Calculated properties

When CdGeO₂ [P4mm] (at 1 GPa) is calculated with HSE06@PBE, the computed band gap Eg is 1.2 eV. We ran MACE-MPA-0 (machine-learned potential) on ordered GeS₁.₇₅Se₀.₂₅ [R3m] (remark: without LO-TO splitting) and found that its top zone-centre optical mode is 330 cm⁻¹. When half-Heusler SnPtMn [F4̄3m] (+2% biaxial strain in the (111) plane) is calculated with WC, the computed band gap Eg is 0.0 eV. When 1T-HfSe2 [P-3m1] (-3% biaxial strain in the (0001) plane) is calculated with PBE+D3(BJ) (remark: without LO-TO splitting), the top zone-centre optical mode is 231 cm⁻¹. We ran DFT (LDA) on ordered CdSe₀.₃₇₅Te₀.₆₂₅ [Pm] (-2.4% uniaxial strain along [010]) and found that its energy relative to the unstrained structure is 2.678 meV atom⁻¹ and its axial stress under uniaxial loading (tensile positive) is -1.079 GPa. We ran DFT-PBE on CdSiNSb [P3m1] (+1.5% uniaxial strain along [1-100]) and found that its min. optical phonon freq. at Γ (imag. as negative) is 65.57 cm⁻¹. We ran DFT (r2SCAN) on ordered Zr₀.₅Ti₀.₅N [P4/mmm] (+1% uniaxial strain along [001], other dimensions held) and found that its D(E) averaged from about 0.2 eV below to about 0.2 eV above EF is 0.420 states/eV per atom. When ordered Mg₀.₅Zn₀.₅O [R3̄m] (+2.4% biaxial strain in the (0001) plane, other dimensions held) is calculated with DFT-PBEsol, the min. optical phonon freq. at Γ (imag. as negative) is 142.9 cm⁻¹, the ⟨ε∞⟩ is 4.163, the mean long-wavelength refractive index is 2.041 and the optical birefringence (extraordinary minus ordinary) is -0.032. When a two-dimensional crystal of MoW₂Te₂SSe₃ is calculated with DFT-PBE (remark: doubtful), the ionization potential (IP) is 4.9 eV. We ran DFT-PBEsol on ordered Hf₀.₅Zr₀.₅O₂ [Pmmn] (+1.6% uniaxial strain along [100], other dimensions held) and found that its me* is 0.88 mₑ. We ran DFT-PBEsol on Sc₂LaN₃ [P3̄m1] and found that its polycrystalline shear modulus in the Voigt-Reuss-Hill approximation is 109.0 GPa, its Hill-averaged Young's modulus is 269.5 GPa, its C11 is 289.8 GPa, its C12 is 95.34 GPa, its C13 is 99.36 GPa and its C33 is 374.0 GPa. When Eu4Au7Sn9 [P-4m2] is calculated with PBE+U, the length of lattice vector a is 4.783 angstrom and the c is 23.01 angstrom. When molybdenum digermanide (MoGe₂) [Pnma] (+3.6% uniaxial strain along [100]) is calculated with DFT-PBE, the D(E) averaged from about 0.4 eV below to about 0.4 eV above EF is 0.171 states/eV per atom. We ran revPBE on Fe₃Mn [P4/mmm] and found that its computed band gap Eg is 0.0 eV. When ordered MoS₀.₂₅Se₀.₇₅Te [Pm] (-1.6% uniaxial strain along [010]) is calculated with rev-vdW-DF2, the energy relative to the unstrained structure is 2.718 meV atom⁻¹ and the axial stress under uniaxial loading (tensile positive) is -2.406 GPa. When ordered Hf₀.₂₅Ti₀.₇₅O₂ [Cmmm] (+3% biaxial strain in the (100) plane, other dimensions held) is calculated with DFT-PBEsol, the directionally averaged hole effective mass (harmonic mean) is 2.527 mₑ, the energy relative to the unstrained structure is 33.59 meV atom⁻¹ and the mean biaxial stress (tension positive) is 15.76 GPa. We ran MACE-MPA-0+D3(BJ) (machine-learned potential) on NiHfGe [F4̄3m] (-1% biaxial strain in the (001) plane) (remark: without LO-TO splitting) and found that its top zone-centre optical mode is 238 cm⁻¹. When Mn₂BaP₂ [I4/mmm] is calculated with DFT-PBEsol, the net magnetic moment μ is 0.5 μ_B/atom. When PbHfSr₂O₆ [Pmm2] is calculated with MACE-MPA-0 (machine-learned potential), the min. optical phonon freq. at Γ (imag. as negative) is -46.36 cm⁻¹. When ordered Sn₀.₂₅Si₀.₇₅ [R3m] is calculated with DFT-PBEsol, the length of lattice vector a is 4.033 angstrom, the c is 19.86 angstrom, the density is 3.613 g/cm^3 and the mean nearest-neighbor separation is 2.411 angstrom. We ran DFT-PBE on InGaN2 [Cm] (+0.5% uniaxial strain along [010]) and found that its longest Ga bond length in the first coordination shell is 2.034 angstrom and its average lateral strain is -0.130 %. When tungsten mononitride (WN) [P6₃/mmc] is calculated with DFT (LDA), the D(E) averaged from about 0.2 eV below to about 0.2 eV above EF is 0.305 states/eV per atom. We ran WC+SOC on B2 ruthenium aluminide (+2.4% uniaxial strain along [110]) and found that its D(E) averaged from about 0.2 eV below to about 0.2 eV above EF is 0.806 states/eV per atom and its average Fermi velocity is 5.364 10⁵ m/s. We ran DFT-PBE on GaMo₆As [Pm3̄] (+2% biaxial strain in the (001) plane) and found that its cell volume per atom is 16 Å³ per atom.